Task: estimate the DFT-r2SCAN result for ThGeSe [I4/mmm].
Answer: atomic volume 24.2 Å³ per atom

Q: What does r²SCAN+rVV10 give for VInI₃ [Cmcm]?
A: The electron effective mass for density of states calculations is 2.21 m_0, the hole DOS mass is 1.58 m_0, the minimum interband spacing to the next-higher band over near-edge electron states is 0.21 eV, the m*e along the lightest axis is 0.72 m_0, the effective electron mass mn* in the direction of largest mass is 4.50 m_0 and the magnitude of the exchange splitting of the conduction band edge is 0.59 eV.

Task: estimate the r²SCAN+rVV10 result for Bi2Cd3OF10 [P1].
Answer: shear modulus of elasticity 32 GPa and elastic modulus (E) 84 GPa

Q: What does DFT-r2SCAN give for Sn₆Cu₇ [R32]?
A: The atomic volume is 17.8 Å³ per atom.

When CaO (rocksalt, Fm-3m) is measured, the band gap is 6.9 eV.
Task: estimate the DFT-r2SCAN result for CaO [P6₃/mmc].
Answer: calculated band gap Eg 4.41 eV

Q: What does r²SCAN, quasi-harmonic to first order give for LiAl3 [P63/mmc]?
A: The αV/3 at 300 K (r2SCAN) is 19.7 ppm/K, the average Grüneisen parameter at 300 K (r2SCAN) is 1.63 and the constant-volume thermal pressure coefficient at 300 K from the r2SCAN functional is 3.75 MPa/K.

Measurements on TiO2 (Pbca) find a band gap of 3.2 eV (brookite, direct) and a density of 4.17 g/cm³ (brookite, theoretical density).
Q: What does DFT-HSE06 give for brookite TiO₂?
A: The calculated smallest direct gap is 3.90 eV, the theoretical density is 4.16 g/cc and the signed distance to the hull of all other phases (positive above) is 17 meV/atom.

Task: estimate the DFT-r2SCAN result for the (221) surface of GaNi₃Mn₂ [C2/m].
Answer: work function 4.65 eV

Q: What does DFT-HSE06 give for CuCdSCl [Pmmn]?
A: The calculated band gap Eg is 1.24 eV.

Q: What does DFT-r2SCAN give for the (10-1) surface of Si₁₇O₆N₁₄ [P2₁]?
A: The γ_surf is 2.11 J/m².

Q: What does DFT-r2SCAN give for the point defect Heᵢ in Sn₄Nb₆Hf₄MgC₈ [P2/m]?
A: The He binding energy (one added atom) is -0.59 eV and the change in cell volume induced by one extra helium atom is 5.1 Å³.

Task: estimate the r²SCAN+rVV10 result for CuGeSbTe [R-3m].
Answer: atomic volume 26.4 Å³ per atom

Task: estimate the DFT-r2SCAN result for Sn₃Be₂Se₃S₃Cl₄ [P-1].
Answer: atomic volume 30.0 Å³ per atom

Q: What does DFT-r2SCAN give for the (131) surface of ZrHf₂ScN₅ [Cmcm]?
A: The γ_surf is 1.84 J/m².

Task: estimate the DFT-r2SCAN result for Th₂NaS₃ [C2/m].
Answer: magnetization M 0.00 Bohr magnetons per atom

Q: What does r²SCAN+rVV10 give for the (11-20) surface of GaRhSe3 [R3m]?
A: The ionisation energy is 5.03 eV.

Task: estimate the DFT-r2SCAN result for the (103) surface of AlKAs₄ [Pnma].
Answer: γ_surf 0.64 J/m²

Task: estimate the r²SCAN+rVV10 result for the (311) surface of TlPtSb [F-43m].
Answer: γ_surf 0.59 J/m²

Task: estimate the G₀W₀@r²SCAN result for CrVO4-type InPO₄ (start: r²SCAN).
Answer: G0W0-corrected r2SCAN minimum direct band gap 5.94 eV and lowest direct bandgap relative to the fundamental bandgap (one-shot GW from r2SCAN) 0.29 eV

Task: estimate the DFT-r2SCAN result for FeNi9Ga2 [P-3m1].
Answer: theoretical density 9.10 g/cc, signed distance to the hull of all other phases (positive above) 7 meV/atom, cohesive energy 4.58 eV per atom and density of states at the Fermi level 0.46 per eV per atom

Q: What does r²SCAN+rVV10 give for CaGeAs [Cmcm]?
A: The theoretical density is 4.15 g/cc, the signed distance to the hull of all other phases (positive above) is 175 meV/atom, the cohesive energy is 3.80 eV per atom and the density of states at the Fermi level is 0.23 per eV per atom.

Task: estimate the r²SCAN+rVV10 result for chalcopyrite AlAgS₂.
Answer: formation energy -0.90 eV per atom

Q: What does DFT-r2SCAN give for Fe₃MnN₄ [P-4m2]?
A: The formation energy is -0.23 eV per atom.

Q: What does DFT-r2SCAN give for W₁₀Cr₂N₁₃ [P4/mbm]?
A: The theoretical density is 12.82 g/cc, the signed distance to the hull of all other phases (positive above) is 89 meV/atom, the cohesive energy is 6.43 eV per atom and the density of states at the Fermi level is 0.21 per eV per atom.